Calculated properties

formula & method & remark & C–N distance in the transition state, breaking bond [Å] & ν‡ (magnitude of the imaginary frequency, fixed slab) [cm⁻¹] & net Bader charge of the adsorbate at the transition state [e] & ΔZPE‡ (forward) [eV] \\
\hline
CH$_{2}$NH$_{2}$(ads) → CH$_{2}$(ads) + NH$_{2}$(ads) on Si-terminated t-WSi$_{2}$(112) & rev-vdW-DF2 & - & 2.02 & 547 & -1.05 & -0.10 \\
scission of surface-bound CH$_{3}$NC(CH$_{3}$)(O)NCH$_{3}$ into surface-bound CH$_{3}$NC(CH$_{3}$)O and CH$_{3}$N on Ru(0001) & rev-vdW-DF2 & - & 2.02 & 380 & -1.05 & -0.07 \\
*CHNH → *CH + *NH on β-Mo$_{2}$N(001) (Mo/N-terminated) & rev-vdW-DF2 & - & 1.90 & 441 & -1.23 & -0.10 \\
CH$_{2}$N* dissociation to CH$_{2}$* + N* on the Al$_{3}$Sc(111) surface exposing both Al and Sc & rev-vdW-DF2 & - & 2.21 & 353 & -2.63 & -0.09 \\
the reaction CH3N* → CH3* + N* on Si-terminated C54-TiSi2(111) & rev-vdW-DF2 & - & 2.02 & 545 & -1.80 & -0.12 \\
CNH$_{2}$* → NH$_{2}$* + C* on Rh(111) & rev-vdW-DF2 & - & 2.17 & 325 & -0.49 & -0.05 \\
CH$_{3}$N(a) → CH$_{3}$(a) + N(a) on the Si-terminated (112) face of the tetragonal polymorph of MoSi$_{2}$ & rev-vdW-DF2 & - & 2.06 & 555 & -1.73 & -0.13 \\
CHC(CH)N(ads) → CHCCH(ads) + N(ads) on the Mo(111) surface & rev-vdW-DF2 & - & 1.97 & 344 & -2.37 & -0.07 \\
CH$_{2}$N* dissociation to CH$_{2}$* + N* on the NiAl(110) surface exposing both Al and Ni & rev-vdW-DF2 & - & 2.03 & 421 & -2.13 & -0.12 \\
CHNH* dissociation into CH* and NH* on the Al/Ir-terminated IrAl(110) surface & rev-vdW-DF2 & - & 1.92 & 516 & -1.29 & -0.09 \\
the reaction CHNH* → CH* + NH* on Si/Ti-terminated Ti5Si3(0001) & rev-vdW-DF2 & the program warned about an electronic state & 2.09 & 305 & -2.01 & -0.11 \\
CH$_{3}$C(CH$_{2}$)(CH$_{3}$)NH$_{2}$* dissociation into CH$_{3}$C(CH$_{2}$)CH$_{3}$* and NH$_{2}$* on the N/Ti-terminated TiN(100) surface & rev-vdW-DF2 & - & 2.24 & 270 & -0.58 & -0.11 \\
the reaction CH3NH* → CH3* + NH* on Si-terminated MnP-type RhSi(011) (axes b < a < c) & rev-vdW-DF2 & - & 2.08 & 491 & -0.86 & -0.10 \\
CH$_{2}$N_ads → CH$_{2}$_ads + N_ads on silicon-terminated NiSi$_{2}$(111) & rev-vdW-DF2 & - & 2.60 & 140 & -2.47 & -0.10 \\
the reaction CNH2* → NH2* + C* on Ni(111) & rev-vdW-DF2 & - & 2.18 & 264 & -0.62 & -0.05 \\
the reaction CH3CHCH2N(CH3)CH3* → CH3CHCH2* + N(CH3)2* on Al-terminated θ-CuAl2(001) & rev-vdW-DF2 & - & 2.33 & 197 & -0.95 & -0.14 \\